{"formula": "orthorhombic BiInO₃ (bismuth indate)", "sg": "Pnma", "xc": "r2SCAN", "dω_max/dP [cm-1/GPa]": 6.6, "Gruneisen parameter of the highest phonon mode": 1.74, "lowest Grüneisen parameter among modes from 50 cm-1 upward": -0.14, "bulk modulus [GPa]": 148}
{"formula": "orthorhombic SrNi₂Fe(PO₄)₃", "sg": "Imma", "xc": "r²SCAN+U", "dω_max/dP [cm-1/GPa]": 4.5, "Gruneisen parameter of the highest phonon mode": 0.49, "lowest Grüneisen parameter among modes from 50 cm-1 upward": -0.4, "bulk modulus [GPa]": 121}
{"formula": "cubic BaVO₃", "xc": "r²SCAN+U", "dω_max/dP [cm-1/GPa]": 3.1, "Gruneisen parameter of the highest phonon mode": 1.18, "lowest Grüneisen parameter among modes from 50 cm-1 upward": 0.9, "bulk modulus [GPa]": 184}
{"formula": "orthorhombic Ba₂Mn₂O₅", "sg": "Pbam", "xc": "r²SCAN+U", "dω_max/dP [cm-1/GPa]": 6.6, "Gruneisen parameter of the highest phonon mode": 1.26, "lowest Grüneisen parameter among modes from 50 cm-1 upward": 0.6, "bulk modulus [GPa]": 117}